Calculated properties

CaAlB14 (Imma) | r2SCAN meta-GGA | Bader partial charge averaged over Ca sites: 1.39 e | Bader partial charge averaged over Al sites: 2.39 e | Bader partial charge averaged over B sites: -0.27 e
HgAsBr (P21/m) | r2SCAN+rVV10 | Bader partial charge averaged over Hg sites: 0.37 e | Bader partial charge averaged over As sites: 0.09 e | Bader partial charge averaged over Br sites: -0.46 e